Computed values

[GGA-PBEsol] 3C-SiC, antimony atom occupying a silicon lattice site (Sb_Si), q = +1 (remark: from a small supercell, whose images affect the defect strongly): nearest-neighbor Sb–C distance (4 C atoms) = 2.06 angstrom, Sb–C bond-stretching force constant (4 nearest C neighbours) = 13.6 eV/Å²